Computed values

gaseous PbI4, name: lead tetraiodide
functional: CCSD(T)//ωB97X-D3(BJ)
remark: not checked against measurements
VIE: 9.52 eV
adiabatic ionization potential: 9.05 eV
electron affinity E(optimized neutral) − E(optimized anion): 3.60 eV

gaseous Hf(SiH3)Cl3, name: trichloro(silyl)hafnium
functional: CCSD(T)//ωB97X-D3(BJ)
remark: not checked against measurements
VIE: 9.73 eV
adiabatic ionization potential: 9.00 eV
vertical EA: 0.93 eV
electron affinity E(optimized neutral) − E(optimized anion): 1.32 eV
vertical detachment energy (VDE) of the anion: 1.94 eV

gaseous FeBr(CO)2, name: bromodicarbonyliron
functional: CCSD(T)//ωB97X-D3(BJ)
remark: not checked against measurements; a ground state's spin is unsure
VIE: 8.08 eV
adiabatic ionization potential: 7.71 eV
vertical EA: 1.60 eV
electron affinity E(optimized neutral) − E(optimized anion): 2.27 eV

gaseous iPr-fmd, name: the neutral radical of the N,N'-diisopropylformamidinato ligand
functional: B2GP-PLYP-D3(BJ)//ωB97X-D3(BJ)
remark: not checked against measurements
VIE: 8.77 eV
adiabatic ionization energy (rearranged cation): 5.50 eV
vertical EA: 1.92 eV
vertical detachment energy (VDE) of the anion: 2.18 eV

gaseous SiCl2(OH2), name: aquadichlorosilicon
functional: r2SCAN-D4//ωB97X-D3(BJ)
remark: not checked against measurements
VIE: 8.92 eV
adiabatic ionization potential: 7.92 eV
EA_ad (anion is a loosely bound fragment complex): 1.28 eV
anion vertical detachment energy (anion consists of loosely bound fragments): 1.98 eV

gaseous SnF2Cl2, name: dichlorodifluorotin
functional: CCSD(T)//ωB97X-D3(BJ)
remark: not checked against measurements
VIE: 12.79 eV
adiabatic ionization potential: 12.06 eV
vertical EA: 1.25 eV
electron affinity E(optimized neutral) − E(optimized anion): 2.44 eV
vertical detachment energy (VDE) of the anion: 3.80 eV

gaseous Ti(NHMe)4, name: tetrakis(methylamido)titanium
functional: PBE0-D3(BJ)//ωB97X-D3(BJ)
remark: not checked against measurements
VIE: 7.64 eV
adiabatic ionization potential: 7.02 eV
electron affinity E(optimized neutral) − E(optimized anion): 0.16 eV
vertical detachment energy (VDE) of the anion: 0.67 eV

gaseous SiEt3, name: triethylsilicon
functional: B2GP-PLYP-D3(BJ)//ωB97X-D3(BJ)
remark: not checked against measurements
VIE: 6.99 eV
adiabatic ionization potential: 5.95 eV
vertical EA: 0.29 eV
vertical detachment energy (VDE) of the anion: 1.44 eV

gaseous WI, name: tungsten monoiodide
functional: ωB97M-V//ωB97X-D3(BJ)
remark: not checked against measurements; includes a large, rough spin-orbit shift
VIE: 7.71 eV
adiabatic ionization potential: 7.64 eV

gaseous CHBrI, name: bromoiodomethyl radical
functional: CCSD(T)//ωB97X-D3(BJ)
remark: not checked against measurements
VIE: 7.97 eV
vertical EA: 0.80 eV
electron affinity E(optimized neutral) − E(optimized anion): 1.84 eV
vertical detachment energy (VDE) of the anion: 2.71 eV

gaseous ZnCl2(NHMe2), name: dichloro(dimethylamine)zinc
functional: PBE0-D3(BJ)//ωB97X-D3(BJ)
remark: not checked against measurements
VIE: 9.87 eV
first adiabatic ionization energy (cation fragmented but still loosely held together): 8.71 eV
electron affinity E(optimized neutral) − E(optimized anion): 0.46 eV
vertical detachment energy (VDE) of the anion: 1.75 eV

gaseous tBuNHNH2, name: tert-butylhydrazine
functional: CCSD(T)//ωB97X-D3(BJ)
VIE: 9.01 eV
adiabatic ionization potential: 7.33 eV

gaseous SnH2Et, name: ethyldihydridotin
functional: PBE0-D3(BJ)//ωB97X-D3(BJ)
remark: not checked against measurements
VIE: 7.74 eV
adiabatic ionization potential: 6.99 eV
vertical EA: 1.08 eV
electron affinity E(optimized neutral) − E(optimized anion): 1.68 eV
vertical detachment energy (VDE) of the anion: 2.06 eV

gaseous Cu(OMe), name: methoxocopper
functional: ωB97M-V//ωB97X-D3(BJ)
remark: not checked against measurements
VIE: 8.46 eV
adiabatic ionization potential: 8.27 eV
vertical EA: 0.92 eV
electron affinity E(optimized neutral) − E(optimized anion): 1.00 eV
vertical detachment energy (VDE) of the anion: 1.09 eV

gaseous MnF2, name: manganese difluoride
functional: B2GP-PLYP-D3(BJ)//ωB97X-D3(BJ)
remark: not checked against measurements
VIE: 11.81 eV
adiabatic ionization potential: 11.32 eV

gaseous Al(CH2tBu)Cl2, name: dichloro(neopentyl)aluminium
functional: B2GP-PLYP-D3(BJ)//ωB97X-D3(BJ)
VIE: 10.09 eV
adiabatic ionization potential: 9.15 eV

gaseous BiPh, name: phenylbismuth
functional: ωB97M-V//ωB97X-D3(BJ)
remark: not checked against measurements
VIE: 7.29 eV
adiabatic ionization potential: 7.26 eV
vertical EA: 1.25 eV
electron affinity E(optimized neutral) − E(optimized anion): 1.36 eV
vertical detachment energy (VDE) of the anion: 1.34 eV

gaseous GeH2(vinyl), name: dihydrido(vinyl)germanium
functional: PBE0-D3(BJ)//ωB97X-D3(BJ)
remark: not checked against measurements
VIE: 7.86 eV
adiabatic ionization potential: 7.15 eV
vertical EA: 0.92 eV
electron affinity E(optimized neutral) − E(optimized anion): 1.51 eV
vertical detachment energy (VDE) of the anion: 2.02 eV

gaseous SiH(NSi2H6), name: (disilylamido)hydridosilicon
functional: r2SCAN-D4//ωB97X-D3(BJ)
remark: not checked against measurements
VIE: 8.48 eV
adiabatic ionization potential: 7.90 eV
vertical EA: 0.73 eV
electron affinity E(optimized neutral) − E(optimized anion): 1.05 eV
vertical detachment energy (VDE) of the anion: 1.31 eV

gaseous PH2(NEtMe), name: (ethylmethylamino)phosphine
functional: CCSD(T)//ωB97X-D3(BJ)
remark: not checked against measurements
VIE: 8.61 eV
adiabatic ionization potential: 7.79 eV

gaseous BaS, name: barium monosulfide
functional: ωB97M-V//ωB97X-D3(BJ)
remark: not checked against measurements
VIE: 6.49 eV
adiabatic ionization potential: 6.23 eV
vertical EA: 0.70 eV
electron affinity E(optimized neutral) − E(optimized anion): 0.79 eV
vertical detachment energy (VDE) of the anion: 0.79 eV

gaseous WCl5(NHMe), name: pentachloro(methylamido)tungsten
functional: ωB97M-V//ωB97X-D3(BJ)
remark: not checked against measurements
VIE: 10.00 eV

gaseous YCl2(SMe), name: dichloro(methanethiolato)yttrium
functional: CCSD(T)//ωB97X-D3(BJ)
remark: not checked against measurements
VIE: 9.42 eV
adiabatic ionization potential: 8.72 eV
vertical EA: 1.21 eV
electron affinity E(optimized neutral) − E(optimized anion): 1.40 eV
vertical detachment energy (VDE) of the anion: 1.55 eV

gaseous Ru(allyl)I, name: (allyl)iodoruthenium
functional: ωB97M-V//ωB97X-D3(BJ)
remark: not checked against measurements
VIE: 8.06 eV
electron affinity E(optimized neutral) − E(optimized anion): 1.93 eV

gaseous HfCl3, name: hafnium trichloride
functional: r2SCAN-D4//ωB97X-D3(BJ)
remark: not checked against measurements
VIE: 8.10 eV
adiabatic ionization potential: 7.78 eV
vertical EA: 1.10 eV
electron affinity E(optimized neutral) − E(optimized anion): 1.10 eV
vertical detachment energy (VDE) of the anion: 1.23 eV

gaseous SH(NEtMe), name: (ethylmethylamido)hydridosulfur
functional: CCSD(T)//ωB97X-D3(BJ)
remark: not checked against measurements
VIE: 9.07 eV
adiabatic ionization potential: 7.73 eV
EA_ad (anion is a loosely bound fragment complex): 0.15 eV
anion vertical detachment energy (anion consists of loosely bound fragments): 2.64 eV

gaseous LaI2, name: lanthanum diiodide
functional: CCSD(T)//ωB97X-D3(BJ)
VIE: 5.88 eV

gaseous SI, name: sulfur monoiodide
functional: CCSD(T)//ωB97X-D3(BJ)
remark: not checked against measurements
VIE: 9.00 eV
vertical EA: 2.43 eV
electron affinity E(optimized neutral) − E(optimized anion): 2.54 eV
vertical detachment energy (VDE) of the anion: 2.56 eV

gaseous Mo(PhEt)(CO), name: carbonyl(ethylbenzene)molybdenum
functional: PBE0-D3(BJ)//ωB97X-D3(BJ)
remark: not checked against measurements
VIE: 6.37 eV
adiabatic ionization potential: 6.21 eV
vertical EA: 0.52 eV
electron affinity E(optimized neutral) − E(optimized anion): 0.77 eV
vertical detachment energy (VDE) of the anion: 1.02 eV

gaseous Te(NMe2)2, name: bis(dimethylamido)tellurium
functional: PBE0-D3(BJ)//ωB97X-D3(BJ)
remark: not checked against measurements
VIE: 7.80 eV
adiabatic ionization potential: 6.94 eV
electron affinity E(optimized neutral) − E(optimized anion): 0.53 eV
vertical detachment energy (VDE) of the anion: 1.64 eV

gaseous BMe(NEt2), name: (diethylamido)(methyl)boron
functional: PBE0-D3(BJ)//ωB97X-D3(BJ)
remark: not checked against measurements
VIE: 6.88 eV
adiabatic ionization potential: 5.46 eV

gaseous CHFClBr, name: bromochlorofluoromethane
functional: r2SCAN-D4//ωB97X-D3(BJ)
remark: this method's mean absolute error is over its lab check's limit
VIE: 10.76 eV